We ran GGA-PBEsol on the band of the symmetric N-H stretch of NH2 bonded to Hf (the lower in wavenumber of 2 such; one mode per cell) at the reacting site after the step N-HfCl2(NH2)* + NH3 → N-HfCl(NH2)2* + HCl (earlier: HfCl4 binds at N-H and loses Cl as HCl, then NH3 replaces the grafted group's Cl with NH2, releasing HCl) on NH$_2$/NH-terminated β-Si$_3$N$_4$(0001) (6.0 NH$_2$ nm⁻², 6.0 NH nm⁻²) (1.5 nm² per periodic cell) (remark: the product may have lower forms) and found that its mean length of the bonds involved in the stretch is 1.029 Å.

We ran GGA-PBEsol on the band of the Si-O stretch of OH bonded to Si (mixed with the motion of the slab's own bonds; the higher in wavenumber of 2 such; one mode per cell) at the reacting site before the step O-HfI3* + H2O → O-HfI2(OH)* + HI (earlier: HfI4 binds at O-H and loses I as HI) on α-cristobalite SiO$_2$(101) slab bearing 4.9 single silanols (≡Si-OH) per square nanometer of surface (1.6 nm² per periodic cell) and found that its mean length of the bonds involved in the stretch is 1.620 Å.

When the band of the antisymmetric N-C stretch of CH3 bonded to N (mixed with the rock of CH3 bonded to N; one mode per cell) at the reacting site before the step NMe2* → NMe* + CH3* (earlier: NMe2 is adsorbed alone) on bare Ru(0001) surface (1.0 nm² per periodic cell) is calculated with rev-vdW-DF2, the mean length of the bonds involved in the stretch is 1.469 Å.

When the band of the symmetric C-H stretch of CH3 bonded to C (2 modes per cell) at the reacting site before the step O-SiH2(NEt2)* + H2O → O-SiH2(OH)* + HNEt2 (earlier: SiH2(NEt2)2 binds at O-H and loses NEt2 as HNEt2) on amorphous InGaZnO$_4$ with a surface OH density of 6.9 nm⁻² (1.2 nm² per periodic cell) is calculated with r2SCAN+rVV10 (remark: one small patch, and a learned potential made the glass), the mean length of the bonds involved in the stretch is 1.093 Å and the Cartesian interatomic force constant along the bond is 29.8 eV/Å².

When the band of the antisymmetric Ru-C stretch of CH bonded to two C and Ru (2 modes per cell) at the reacting site after the step O-H* + RuCp2 → O-Ru(C5H5)* + CpH on surface-hydroxylated α-Al$_2$O$_3$(0001) with bridge-bonded OH at an areal density of 15.3 nm⁻² (1.4 nm² per periodic cell) is calculated with GGA-PBEsol (remark: the product may have lower forms), the mean length of the bonds involved in the stretch is 2.095 Å.

We ran rev-vdW-DF2 on the band of the Si-Si stretch of SiH2 bonded to two Si (mixed with the Si-Si stretch of SiH3 bonded to Si; one mode per cell) at the reacting site before the step Si2H5* → SiH* + SiH4(g) (at two bonded surface atoms (Si-Si2H5 and Si-H)) on otherwise H-passivated (110) surface of Si (1.3 nm² per periodic cell) and found that its mean length of the bonds involved in the stretch is 2.364 Å.

When the band of the C-C stretch of CH bonded to two C and Ru (mixed with the bend of CH bonded to two C and Ru; the lower in wavenumber of 2 such; 5 modes per cell) at the reacting site after the step Ru(EtCp)2 → C14H17Ru* + H* (Ru(EtCp)2 dissociates at a C-H bond of an ethyl's CH3) on bare Ir(111) surface (1.0 nm² per periodic cell) is calculated with rev-vdW-DF2 (remark: the product may have lower forms), the mean length of the bonds involved in the stretch is 1.435 Å.

When the band of the C-O stretch of O bonded to C and two Mo (the higher in wavenumber of 2 such; one mode per cell) at the reacting site after the step CoCp(CO)2 → Co(C5H5)(CO)* + CO* on bare Mo(110) surface (1.1 nm² per periodic cell) is calculated with GGA-PBEsol (remark: the product may have lower forms), the mean length of the bonds involved in the stretch is 1.283 Å.